crystal & symmetry & method & result \\
\hline
Rh7Ir4Pt & P-1, #2 & r²SCAN & nearest-neighbour spacing d(Rh–Rh) 2.66 Å; shortest Rh–Ir distance 2.67 Å; shortest Rh–Pt distance 2.70 Å \\
Fe5Ir & P4/mmm, #123 & r²SCAN & shear modulus 89.2 GPa; E-modulus 233 GPa; Poisson's ratio σ 0.31; crystallographic density Dx 10.6 g/cm3; bulk modulus (K) 202 GPa; Ranganathan–Ostoja-Starzewski anisotropy index 0.62 \\
Fe2ZnGa & P4/mmm, #123 & r²SCAN & L* value 75; a* value 1; CIELAB b* (+ yellow, − blue) 0.00; chroma C* 1 \\
Mg2CrTaO6 & P21/m & r²SCAN+U & shear modulus 107 GPa; E-modulus 271 GPa; Poisson's ratio σ 0.26; crystallographic density Dx 6.15 g/cm3; bulk modulus (K) 190 GPa; Ranganathan–Ostoja-Starzewski anisotropy index 0.15 \\
BaPbIn2Br6 & R3, #146 & r²SCAN+rVV10 & formation energy per atom -1.29 eV atom⁻¹ \\
Ti2Co2Ir2ZnIn & P-4m2 & r²SCAN & shear modulus 73.3 GPa; E-modulus 195 GPa; Poisson's ratio σ 0.33; crystallographic density Dx 11.4 g/cm3; bulk modulus (K) 191 GPa; Ranganathan–Ostoja-Starzewski anisotropy index 1.3 \\
VFe4Pd5 & P4/mmm, #123 & r²SCAN & EFG Vzz (V) 1.86 ×10²¹ V/m²; V quadrupolar asymmetry parameter ηQ 0.00; magnitude of e²qQ/h at the V site 2.34 MHz; maximum vanadium nuclear quadrupole resonance (NQR) frequency 0.501 MHz \\
Y2Ag15Zn2 & R-3m, #166 & r²SCAN & formation energy per atom -0.04 eV atom⁻¹ \\
Na6AgBr8 & Fm-3m, #225 & r²SCAN+rVV10 & EFG Vzz (Na) 0.12 ×10²¹ V/m²; Na quadrupolar asymmetry parameter ηQ 0.44; magnitude of e²qQ/h at the Na site 0.309 MHz; maximum sodium nuclear quadrupole resonance (NQR) frequency 0.159 MHz; EFG Vzz (Ag) 0.00 ×10²¹ V/m² \\
Mn2Fe3Al3 & Immm, #71 & r²SCAN & EFG Vzz (Mn) 1.10 ×10²¹ V/m²; Mn quadrupolar asymmetry parameter ηQ 0.11; magnitude of e²qQ/h at the Mn site 8.75 MHz; maximum manganese nuclear quadrupole resonance (NQR) frequency 2.62 MHz \\
CoNiSi4 & R-3m, #166 & r²SCAN & abs. cross section per particle volume (small sphere in water, 400–700 nm) 10 μm²/μm³; abs. cross section per particle volume (small sphere in water, 700–1350 nm) 13 μm²/μm³ \\
C2H6Cd3I6N2O2 & Pnnm, #58 & r²SCAN+rVV10 & EFG Vzz (C) 4.17 ×10²¹ V/m²; C quadrupolar asymmetry parameter ηQ 0.53; EFG Vzz (O) -11.0 ×10²¹ V/m²; O quadrupolar asymmetry parameter ηQ 0.84; magnitude of e²qQ/h at the O site 6.80 MHz; maximum oxygen nuclear quadrupole resonance (NQR) frequency 1.84 MHz \\
Mg2In5 & C2/c & r²SCAN & DOS at the Fermi level 0.45 per eV per atom \\
Zr6SnBi2 & P-62m, #189 & r²SCAN & shear modulus 44.5 GPa; E-modulus 117 GPa; Poisson's ratio σ 0.32; crystallographic density Dx 8.43 g/cm3; bulk modulus (K) 107 GPa; Ranganathan–Ostoja-Starzewski anisotropy index 0.09 \\
MgPd2Al9 & I41/amd & r²SCAN & bulk modulus B 97 GPa \\
CuMgScSe3 & Cmcm, #63 & r²SCAN & single-crystal elastic constant C44 25.0 GPa; single-crystal elastic constant C55 13.2 GPa; single-crystal elastic constant C66 5.1 GPa \\